Computed values

With DFT (r2SCAN), we obtain for Fe2Co7Si3 (Immm, orthorhombic) a bulk modulus of 237 GPa.
With MS-B86bl, we obtain for the (001) facet of VGa2Al8 (P-1, triclinic) (20.8 Å thick) (remark: doubtful: it includes the strain energy of another functional's geometry) a surface energy of 1.04 J m-2.
With r²SCAN+D4, we obtain for the (010) facet of potassium hexafluoroarsenate(V) (C2/m, monoclinic) (15.4 Å thick) a computed energy band gap of 6.62 eV.
With rev-vdW-DF2, we obtain for the point defect Cd_Al in RuCuAl2 (Fm-3m, cubic) (1 out of 16) a DOS within ~0.4 eV of EF of 0.435 states/eV per atom.
With TASK, we obtain for a neutral Cr-on-Sr antisite in SrCrF4 (I4/mcm) (24-atom cell) (remark: doubtful) a computed largest energy gap near the Fermi level of 1.899 eV.
With DFT (r2SCAN), we obtain for the point defect Ag_Mo in A15 Mo3Al (Pm-3n, cubic) (1 out of 24) a substitution energy E_sub of 2.68 eV.
With BEEF-vdW, we obtain for the neutral point defect Ru_V in VRuCoPt (Pmmm, orthorhombic) (32-atom host supercell) a DOS within ~0.4 eV of EF of 1.005 states/eV per atom.
With optPBE-vdW, we obtain for the point defect Ni_Ir in FeIr4Co3 (C2/m, monoclinic) (1 out of 16) a DOS within ~0.4 eV of EF of 1.426 states/eV per atom, a DOS spin polarization near EF of -3.56 %, a net spin magnetisation per cell of 18.86 μ_B and a largest local magnetic moment (spin contribution) of 2.453 μ_B.
With DFT-LDA, we obtain for the point defect Au_Bi in eulytine (bismuth orthosilicate) (1 out of 8) (remark: doubtful: it includes the strain energy of another functional's geometry) a substitution energy E_sub of 5.12 eV.
Calculations on a neutral O vacancy in Na2Pd3O4 (Immm) (36-atom cell) with DFT (r2SCAN) yield an average outward breathing displacement of the defect's nearest neighbours of -0.145 angstrom and a maximum displacement of a host atom from its unrelaxed position of 0.184 angstrom.
With mBEEF, we obtain for a (10-10) thin film of Y2RhGa3 (around 14 Å in thickness, indices relative to the ordered structure's axes) an electron work function of 3.19 eV.
With DFT (r2SCAN), we obtain for Sn substituting for In (next to 2 In and 10 Sr) in Sr7In3O2 (P2/m) (1 in 6) a DOS within ~0.4 eV of EF of 0.307 states/eV per atom.